Relaxed structures from a DFT study of H2O adsorbed on Ru(0001) precovered with 2.9 PF3 per nm²

They can include metastable forms and reference structures, such as a clean host or a free molecule. Learned potentials proposed many of the starting structures, and made any amorphous part.

A slab (F9H2OP3Ru64), relaxed in rev-vdW-DF2 with the first 32 atoms held:
79
Lattice="10.8425 0 0 -5.4212 9.3898 0 0 0 22.5" pbc="T T F"
Ru 0 1.565 6
Ru 2.711 1.565 6
Ru 5.421 1.565 6
Ru 8.132 1.565 6
Ru -1.355 3.912 6
Ru 1.355 3.912 6
Ru 4.066 3.912 6
Ru 6.777 3.912 6
Ru -2.711 6.26 6
Ru 0 6.26 6
Ru 2.711 6.26 6
Ru 5.421 6.26 6
Ru -4.066 8.607 6
Ru -1.355 8.607 6
Ru 1.355 8.607 6
Ru 4.066 8.607 6
Ru 1.355 0.783 8.138
Ru 4.066 0.783 8.138
Ru 6.777 0.783 8.138
Ru 9.487 0.783 8.138
Ru 0 3.13 8.138
Ru 2.711 3.13 8.138
Ru 5.421 3.13 8.138
Ru 8.132 3.13 8.138
Ru -1.355 5.477 8.138
Ru 1.355 5.477 8.138
Ru 4.066 5.477 8.138
Ru 6.777 5.477 8.138
Ru -2.711 7.825 8.138
Ru 0 7.825 8.138
Ru 2.711 7.825 8.138
Ru 5.421 7.825 8.138
Ru 1.349 3.914 10.25
Ru 4.059 8.611 10.246
Ru 0.01 1.56 10.265
Ru 2.72 1.556 10.271
Ru 5.414 1.57 10.251
Ru 8.146 1.561 10.267
Ru -1.349 3.91 10.288
Ru 4.078 3.91 10.271
Ru 6.783 3.902 10.274
Ru -2.712 6.261 10.269
Ru 0.005 6.256 10.29
Ru 2.72 6.255 10.266
Ru 5.433 6.251 10.263
Ru -4.055 8.604 10.261
Ru -1.342 8.605 10.275
Ru 1.364 8.598 10.264
Ru 1.359 0.776 12.324
Ru 4.054 0.762 12.329
Ru 9.505 0.802 12.322
Ru -0.009 3.099 12.319
Ru 8.136 3.126 12.322
Ru 5.433 3.151 12.329
Ru 1.376 5.5 12.319
Ru 4.074 5.473 12.324
Ru 6.763 5.45 12.321
Ru 0.003 7.826 12.325
Ru 2.701 7.798 12.322
Ru -2.689 7.851 12.32
Ru 6.775 0.783 12.445
Ru 2.7 3.135 12.448
Ru -1.355 5.48 12.37
Ru 5.419 7.825 12.443
P 6.781 0.779 14.64
P 2.581 3.193 14.637
O -1.399 5.378 14.632
P 5.514 7.782 14.634
H -0.497 5.285 15
H -1.779 6.198 15.007
F 7.557 1.904 15.444
F 1.482 4.112 15.368
F -3.959 7.394 15.371
F 1.957 8.927 15.433
F 5.42 0.872 15.453
F 2.272 1.879 15.467
F 3.81 3.684 15.504
F 4.59 6.8 15.465
F 5.226 9.086 15.485

A slab (F9H2OP3Ru64), relaxed in rev-vdW-DF2 with the first 32 atoms held:
79
Lattice="10.8425 0 0 -5.4212 9.3898 0 0 0 22.5" pbc="T T F"
Ru 0 1.565 6
Ru 2.711 1.565 6
Ru 5.421 1.565 6
Ru 8.132 1.565 6
Ru -1.355 3.912 6
Ru 1.355 3.912 6
Ru 4.066 3.912 6
Ru 6.777 3.912 6
Ru -2.711 6.26 6
Ru 0 6.26 6
Ru 2.711 6.26 6
Ru 5.421 6.26 6
Ru -4.066 8.607 6
Ru -1.355 8.607 6
Ru 1.355 8.607 6
Ru 4.066 8.607 6
Ru 1.355 0.783 8.138
Ru 4.066 0.783 8.138
Ru 6.777 0.783 8.138
Ru 9.487 0.783 8.138
Ru 0 3.13 8.138
Ru 2.711 3.13 8.138
Ru 5.421 3.13 8.138
Ru 8.132 3.13 8.138
Ru -1.355 5.477 8.138
Ru 1.355 5.477 8.138
Ru 4.066 5.477 8.138
Ru 6.777 5.477 8.138
Ru -2.711 7.825 8.138
Ru 0 7.825 8.138
Ru 2.711 7.825 8.138
Ru 5.421 7.825 8.138
Ru 2.705 1.569 10.25
Ru 5.414 6.264 10.246
Ru 0.006 1.561 10.287
Ru 5.434 1.562 10.271
Ru 8.14 1.555 10.275
Ru -1.356 3.913 10.269
Ru 1.36 3.908 10.291
Ru 4.076 3.906 10.264
Ru 6.787 3.905 10.263
Ru 2.722 6.25 10.264
Ru -2.698 6.255 10.261
Ru 0.012 6.259 10.274
Ru -4.056 8.602 10.266
Ru -1.347 8.599 10.272
Ru 1.348 8.611 10.251
Ru 4.078 8.605 10.268
Ru 1.347 0.752 12.318
Ru 6.787 0.802 12.328
Ru 9.488 0.776 12.323
Ru 5.428 3.132 12.324
Ru 8.119 3.103 12.321
Ru 2.733 3.154 12.319
Ru -1.334 5.504 12.321
Ru 1.358 5.475 12.323
Ru 4.057 5.452 12.323
Ru -2.701 7.82 12.324
Ru -0.013 7.804 12.33
Ru 5.438 7.845 12.322
Ru 4.058 0.791 12.448
Ru -0.002 3.128 12.369
Ru 6.777 5.482 12.442
Ru 2.707 7.822 12.446
P 3.968 0.899 14.636
O -0.035 3.021 14.631
P 6.884 5.473 14.634
P 2.676 7.78 14.64
H 0.862 2.869 14.991
H -0.358 3.862 15.012
F 2.681 1.528 15.369
F 8.046 4.662 15.377
F 2.017 6.553 15.412
F -3.765 6.823 15.439
F 5.04 1.731 15.452
F 5.689 4.899 15.501
F 4.034 7.8 15.459
F 1.946 8.923 15.462
F -1.389 8.975 15.517

A slab (F9H2OP3Ru64), relaxed in rev-vdW-DF2 with the first 32 atoms held:
79
Lattice="10.8425 0 0 -5.4212 9.3898 0 0 0 22.5" pbc="T T F"
Ru 0 1.565 6
Ru 2.711 1.565 6
Ru 5.421 1.565 6
Ru 8.132 1.565 6
Ru -1.355 3.912 6
Ru 1.355 3.912 6
Ru 4.066 3.912 6
Ru 6.777 3.912 6
Ru -2.711 6.26 6
Ru 0 6.26 6
Ru 2.711 6.26 6
Ru 5.421 6.26 6
Ru -4.066 8.607 6
Ru -1.355 8.607 6
Ru 1.355 8.607 6
Ru 4.066 8.607 6
Ru 1.355 0.783 8.138
Ru 4.066 0.783 8.138
Ru 6.777 0.783 8.138
Ru 9.487 0.783 8.138
Ru 0 3.13 8.138
Ru 2.711 3.13 8.138
Ru 5.421 3.13 8.138
Ru 8.132 3.13 8.138
Ru -1.355 5.477 8.138
Ru 1.355 5.477 8.138
Ru 4.066 5.477 8.138
Ru 6.777 5.477 8.138
Ru -2.711 7.825 8.138
Ru 0 7.825 8.138
Ru 2.711 7.825 8.138
Ru 5.421 7.825 8.138
Ru 6.772 3.92 10.248
Ru 2.703 6.264 10.25
Ru -0.001 1.568 10.276
Ru 2.714 1.562 10.274
Ru 5.434 1.559 10.264
Ru 8.138 1.558 10.26
Ru -1.345 3.908 10.278
Ru 1.369 3.917 10.274
Ru 4.076 3.903 10.263
Ru 0.003 6.247 10.265
Ru -2.698 6.25 10.272
Ru 5.436 6.257 10.26
Ru -4.061 8.607 10.285
Ru -1.358 8.611 10.254
Ru 1.367 8.609 10.268
Ru 4.075 8.6 10.279
Ru 9.486 0.749 12.328
Ru 1.362 0.767 12.32
Ru 4.058 0.802 12.328
Ru 6.782 0.777 12.322
Ru 2.733 3.107 12.312
Ru 5.404 3.111 12.321
Ru -1.362 5.486 12.325
Ru 1.357 5.487 12.313
Ru 6.79 5.501 12.325
Ru -2.726 7.822 12.329
Ru 5.435 7.839 12.328
Ru 2.718 7.85 12.324
Ru 0.033 3.145 12.377
Ru 8.107 3.129 12.439
Ru 4.061 5.481 12.448
Ru -0.003 7.822 12.443
P 7.904 3.03 14.629
O 0.233 3.243 14.647
P 3.932 5.537 14.63
P -0.041 7.804 14.64
H 1.078 3.666 14.908
H 0.238 2.346 15.035
F 6.503 2.706 15.3
F 2.97 4.503 15.408
F 0.34 6.478 15.431
F 3.417 6.833 15.389
F -1.385 8.104 15.427
F 8.734 1.944 15.452
F 8.266 4.276 15.533
F 5.203 5.294 15.54
F 0.885 8.79 15.466

A slab (F9H2OP3Ru64), relaxed in rev-vdW-DF2 with the first 32 atoms held:
79
Lattice="10.8425 0 0 -5.4212 9.3898 0 0 0 22.5" pbc="T T F"
Ru 0 1.565 6
Ru 2.711 1.565 6
Ru 5.421 1.565 6
Ru 8.132 1.565 6
Ru -1.355 3.912 6
Ru 1.355 3.912 6
Ru 4.066 3.912 6
Ru 6.777 3.912 6
Ru -2.711 6.26 6
Ru 0 6.26 6
Ru 2.711 6.26 6
Ru 5.421 6.26 6
Ru -4.066 8.607 6
Ru -1.355 8.607 6
Ru 1.355 8.607 6
Ru 4.066 8.607 6
Ru 1.355 0.783 8.138
Ru 4.066 0.783 8.138
Ru 6.777 0.783 8.138
Ru 9.487 0.783 8.138
Ru 0 3.13 8.138
Ru 2.711 3.13 8.138
Ru 5.421 3.13 8.138
Ru 8.132 3.13 8.138
Ru -1.355 5.477 8.138
Ru 1.355 5.477 8.138
Ru 4.066 5.477 8.138
Ru 6.777 5.477 8.138
Ru -2.711 7.825 8.138
Ru 0 7.825 8.138
Ru 2.711 7.825 8.138
Ru 5.421 7.825 8.138
Ru 5.429 6.255 10.248
Ru 0.007 1.562 10.288
Ru 2.723 1.559 10.255
Ru 5.43 1.555 10.269
Ru 8.135 1.557 10.258
Ru -1.348 3.909 10.288
Ru 1.361 3.908 10.291
Ru 4.063 3.913 10.258
Ru 6.791 3.914 10.265
Ru -2.702 6.247 10.261
Ru 2.721 6.248 10.261
Ru 0.005 6.262 10.257
Ru -4.07 8.606 10.258
Ru -1.344 8.607 10.269
Ru 1.354 8.607 10.267
Ru 4.079 8.61 10.264
Ru 1.361 0.78 12.32
Ru 4.067 0.782 12.327
Ru 6.781 0.782 12.327
Ru 9.488 0.778 12.324
Ru 2.717 3.123 12.323
Ru 8.132 3.127 12.324
Ru -1.351 5.483 12.324
Ru 1.358 5.48 12.32
Ru 4.067 5.475 12.32
Ru 6.782 5.475 12.322
Ru 0.002 7.82 12.327
Ru 5.424 7.825 12.321
Ru 0.004 3.132 12.366
Ru 5.421 3.133 12.44
Ru -2.713 7.823 12.442
Ru 2.714 7.823 12.44
O -0.012 3.119 14.648
P 5.406 3.124 14.639
P -2.734 7.847 14.639
P 2.685 7.793 14.638
H 0.569 2.39 14.947
H 0.41 3.946 14.959
F 4.765 1.905 15.429
F 4.658 4.274 15.44
F 2.025 6.57 15.417
F -3.47 6.698 15.448
F 1.953 8.942 15.449
F -3.383 9.069 15.426
F 6.766 3.183 15.45
F -1.374 7.809 15.455
F 4.042 7.819 15.459
